Computed values

UHf3C4 (R-3m), (01-18) surface by r2SCAN meta-GGA => electron work function 3.17 eV
La₃CSb(110) slab (#65) by r2SCAN meta-GGA => electron work function 2.87 eV
Ca₃AuN(110) slab (#221) by DFT (PBEsol) => electron work function 2.66 eV
Y₂Pd₆B(110) slab (#225) by r2SCAN meta-GGA => electron work function 4.30 eV
TaVMo₄(131) slab (#65) by r2SCAN meta-GGA => electron work function 4.57 eV
Ba₂Th₃Sn₃C(101̄0) slab (#193) by r2SCAN meta-GGA => electron work function 3.62 eV
Hf₂TiTa₅Au₂(001) slab (#51) by DFT (PBEsol) => electron work function 4.79 eV
PtAg2 (Cmcm), (021) surface by r2SCAN+rVV10 => electron work function 4.49 eV
PaTc3B2 (P6/mmm), (20-21) surface by r2SCAN meta-GGA => electron work function 4.00 eV
HfSe (P-6m2), (11-22) surface by r2SCAN meta-GGA => electron work function 3.18 eV
Zr₂AlN MAX phase(101̄1) slab by r2SCAN meta-GGA => electron work function 3.86 eV
Nb3WC4 (Pm-3m), (110) surface by r2SCAN+rVV10 => electron work function 3.72 eV
Ni₂PtIrO₈(100) slab (#35) by r2SCAN meta-GGA => electron work function 6.90 eV
dimolybdenum phosphide(010) slab (#11) by r2SCAN meta-GGA => electron work function 4.06 eV
CoTe₃(21̄1̄1) slab (#162), spin-paired calculation by r2SCAN+rVV10 => electron work function 5.06 eV
PrPtGa₂(170) slab (#63) by r2SCAN meta-GGA => electron work function 3.17 eV
CoPt₂Cu(101̄4) slab (#166) by r2SCAN meta-GGA => electron work function 5.24 eV
Hf₃TaWSi₃N(112̄0) slab (#162) by DFT (PBEsol) => electron work function 4.42 eV
hexagonal MnPtGa (P63/mmc), (10-12) surface by r2SCAN meta-GGA => electron work function 4.53 eV
Sc₃NiPt₂(011̄4) slab (#164), spin-paired calculation by r2SCAN meta-GGA => electron work function 3.42 eV
Rh3Cu (I4/mmm), (213) surface by r2SCAN meta-GGA => electron work function 4.86 eV
Mo₂ReAl(210) slab (#225) by r2SCAN meta-GGA => electron work function 4.27 eV
Ta₇B₂C₆(101̄3) slab (#164) by r2SCAN meta-GGA => electron work function 3.68 eV
NaBaPd(001) slab (#62) by r2SCAN meta-GGA => electron work function 2.64 eV